{"formula": "GeSb2Te4", "case": "sheet", "xc": "HSE06@PBE", "EA [eV]": 3.86}
{"formula": "dithallium oxide", "case": "isolated sheet, biaxially strained in plane by +3%", "xc": "r2SCAN meta-GGA", "EA [eV]": 3.54}